Within r2SCAN, gamma-Mo4O11(100) surface in Pnma, no. 62 (half a plane of O termination above MoO) is found to have a surface energy of 0.56 J/m².
A random mixed crystal of GexCr1−xTe (x = 0.733) in R3m, no. 160 was studied in r²SCAN+rVV10, where its energy of formation equals -0.09 eV per atom.
Within r²SCAN+rVV10 with HSE06 band edges, a nitrogen substitutional on sulfur in Janus SnSeS is found to have a transition level above valence band (0/-1) of 0.91 eV and a transition level below conduction band (0/-1) of 0.71 eV.
Within r2SCAN, a random mixed crystal of (YxSc1−x)2Si2O7 (x = 0.65) in C2/m, no. 12 (remark: The cell didn't keep the structure that is given, since the atoms of one kind of site moved 0.11 Å together, so its values are those of a distorted form) is found to have a mean lengths of the given structures bonds (Y–O) of 2.27 Å and a mean lengths of the given structures bonds (Sc–O) of 2.14 Å.